| Formula | Symmetry | System | Functional | Density of states effective mass of holes calculated with the HSE06 hybrid functional [m_0] |
|---|---|---|---|---|
| chalcopyrite BeSnAs2 | I-42d | - | HSE06 with spin-orbit coupling where it matters, at 300 K | 0.29 |
| Ca4As2O | I-42d | carriers: holes | HSE06 with spin-orbit coupling where it matters, at 300 K | 2.05 |